Computed values

an O vacancy with added 2 H near the interface of amorphous Al2O3 on amorphous InGa3Zn2O8, 1.2 Å into the amorphous Al2O3 from interface 1 / hybrid DFT (HSE06) (remark: one site in one model; a metastable level; the glass itself may hold the carrier; includes a wider rearrangement of the stack; this method missed its lab check) / E(+1/0) − E_V, with E_V of amorphous InGa3Zn2O8 2.74 eV
free pair of neutral carbon and yttrium atoms, lowest state found, a positive value means Y is the positive end of the dipole / scalar-relativistic r²SCAN / μ(R = 0.4 Å) 0.07 D / μ(R = 0.45 Å) 0.11 D / μ(R = 0.5 Å) 0.27 D / μ(R = 0.6 Å) -0.56 D / μ(R = 0.7 Å) -0.87 D / μ(R = 0.8 Å) -0.73 D
Si2N2O with an amorphous structure, reaction Si-N + H2O → Si-OH + H-N of one molecule with one Si-N bond, one bond chosen for a low-lying TS, d(Si–N) = 1.88 Å, ∠Si–N–Si = 89° and 156° from this bond, 4 N on the attacked Si, 3 Si on the leaving N / PBE0-D3(BJ) on r²SCAN+rVV10 geometries (remark: not checked against measurements; a learned potential made the glass) / initial-state energy (molecule next to the bond) referenced to the free gas and the bare glass -0.08 eV
F⁻-assisted reaction Si(OSiH3)(OH)2-OSiH3 + H2O (aq, Si-O cleavage, SiO2 cluster model), associative pathway, 3 additional explicit waters, etchant concentration 1 mol/L / ωB97M-V/C-PCM//B3LYP-D4 (remark: this method missed its lab check) / Gibbs energy of the third reaction intermediate (adduct) minus the summed Gibbs energies of the individual reactants at 25 °C 61.9 kJ mol⁻¹ / Gibbs free energy of the fourth transition state (Si-O bond cleavage) relative to the separated reactants at 25 °C 65.6 kJ mol⁻¹ / Gibbs free energy of the product complex relative to the separated reactants at 25 °C 14.2 kJ mol⁻¹